According to HISS, the (010) surface of KCN6O2 (P-1) (12.1 Å film) has a calculated lowest direct bandgap of 5.246 eV.
At the HSE06 hybrid DFT level, a (110)-oriented film of FrTlCl3 (≈8-Å-thick layer) shows a calculated lowest direct bandgap of 3.134 eV.
At the HSE06 hybrid DFT level, a (100)-oriented GaAl4N5 surface (I-4) (3.5 Å thick) shows a calculated lowest direct bandgap of 1.820 eV.
According to HSEsol, a (100)-oriented BeZn3Se4 surface (I-42m) (13.8 Å thick) has a calculated lowest direct bandgap of 1.879 eV.
At the PBEsol+D3 level, Rb4OBr2 (I4/mmm) shows a calculated lowest direct bandgap of 0.574 eV.
According to HSE06+D3, a 2D sheet of NbPo2H (R3m) (3-layer stack) has a calculated lowest direct bandgap of 1.789 eV.
According to N12-SX, a (100) slab of magnesium sesquicarbide (Mg2C3) (C2/m) (14.0 Å thick) has a calculated lowest direct bandgap of 1.988 eV.
According to HSE06+D3, a sheet of H3CdSI3 (P1) (1 layer) has a calculated lowest direct bandgap of 3.888 eV.
Measurements on InN (P63mc) find a band gap of 0.7 eV (300 K, direct). At the HSE06 hybrid DFT level, indium(III) nitride (InN) shows a calculated lowest direct bandgap of 0.696 eV.
According to DFT (PBEsol), the (110) surface of Ba2CdAsBi (Cmc21) (9.1 Å film) has a calculated lowest direct bandgap of 0.573 eV.
According to HSE06 hybrid DFT, a (11-20)-oriented Al4NP3 surface (R3m) (3.7 Å thick) has a calculated lowest direct bandgap of 3.134 eV.
At the HSEsol level, a (100)-oriented ZnSeF surface (C2) (6.8 Å thick) shows a calculated lowest direct bandgap of 2.897 eV.
According to vdW-DF3-opt2, AlPSe3 (R3) has a calculated lowest direct bandgap of 1.102 eV.
At the HSE06 hybrid DFT level, a (100)-oriented Sr2Zn3As2O2 surface (I4/mmm) (4.1 Å thick) shows a calculated lowest direct bandgap of 1.246 eV.
According to PBEsol+D3, a (110)-oriented LiSb3O4Cl2 surface (Amm2) (7.5 Å thick) has a calculated lowest direct bandgap of 2.633 eV.
As measured, Al2Te3 (wurtzite, P63mc) has an optical gap of 2.2 eV (300 K). At the HSE06 hybrid DFT level, aluminium telluride (Al2Te3) (Cc) shows a calculated lowest direct bandgap of 2.313 eV.